Simulation summary

With RPBE on r²SCAN+rVV10 geometries, we obtain for one Au atom on free-standing pristine monolayer 1T-PtSe2 (remark: the same calculation in r2SCAN+rVV10 missed its lab check; may not be converged) an energy relative to the free atom (at the transition state for passing through) of 1.11 eV.
Calculations on a C atom (in C2H6N; bonded to 3 H and N; one of 2 alike) of the adsorbed product of the step Hf(NMe2)4 → Hf(NMe2)3* + NMe2* on clean Mo(110) (0.89 nm⁻² coverage) with r²SCAN ΔSCF on r²SCAN+rVV10 geometries (remark: not checked against measurements; the product may have lower forms) yield a core-level C 1s binding-energy shift (relative to C bonded to 3 H and N in gaseous Hf(NMe2)4, a mean over 8 such atoms, after adding the adsorbate-free surface's work function) of -0.83 eV, an initial-state part of the C 1s shift (relative to C bonded to 3 H and N in gaseous Hf(NMe2)4, a mean over 8 such atoms, after adding the adsorbate-free surface's work function) of 1.61 eV and a final-state (screening) part of the C 1s shift (relative to C bonded to 3 H and N in gaseous Hf(NMe2)4, a mean over 8 such atoms, after adding the adsorbate-free surface's work function) of -2.44 eV.
With binary-encounter-Bethe (BEB) theory on G0W0 levels//ωB97X-D3(BJ), we obtain for gaseous RhCp(C2Me2)(CO) (name: (2-butyne)(carbonyl)(cyclopentadienyl)rhodium) (remark: not checked against measurements) an electron-impact ionization rate coefficient (Maxwellian electrons, kT = 2 eV) of 1.8e-15 m³/s, an electron-impact ionization rate coefficient (Maxwellian electrons, kT = 3 eV) of 1.1e-14 m³/s, an electron-impact ionization rate coefficient (Maxwellian electrons, kT = 5 eV) of 5.5e-14 m³/s and an electron-impact ionization rate coefficient (Maxwellian electrons, kT = 10 eV) of 2.5e-13 m³/s.
Calculations on gaseous Y(OH)2 (name: dihydroxoyttrium) with binary-encounter-Bethe (BEB) theory on G0W0 levels//ωB97X-D3(BJ) (remark: not checked against measurements) yield a peak total electron-impact ionization cross section of 9.75 Å² and an electron energy at the peak of the ionization cross section of 71 eV.